Simulation summary

| crystal | space group | method | C_abs/V of a small sphere in water (400–700 nm) [μm²/μm³] | C_abs/V of a small sphere in water (700–1350 nm) [μm²/μm³] |
|---|---|---|---|---|
| Mg₄SnBi | No. 12 | DFT-r2SCAN | 8.9 | 8.3 |
| LaPd₃Ga₂ | No. 191 | DFT-r2SCAN | 22 | 5.3 |
| MgAg₄Sn | No. 12 | DFT-r2SCAN | 15 | 2.7 |
| SrLa₅Ag₆ | No. 65 | DFT-r2SCAN | 29 | 8.7 |
| Hf4NSe5 | C2/m | DFT-r2SCAN | 15 | 5.6 |
| triiron aluminide (Fe₃Al) | No. 194 | DFT-r2SCAN | 15 | 4.5 |
| YNiZnGe₂ | No. 119 | DFT-r2SCAN | 15 | 5.0 |
| ScTiAg₄Al₂ | No. 123 | DFT-r2SCAN | 13 | 6.9 |